formula & space group & case & functional & result \\
\hline
Ti$_2$Rh(110) surface & I4/mmm & 10.7-Å-thick slab & LDA & mean density of states in a window of roughly ±0.2 eV centred on E$_F$ 1.135 states/eV per atom \\
La$_2$PtAl & R3m & Ga dopant on an Al site (Ga$_\text{Al}$), sublattice concentration 1/8 & HSE06 & mean density of states in a window of roughly ±0.4 eV centred on E$_F$ 0.660 states/eV per atom \\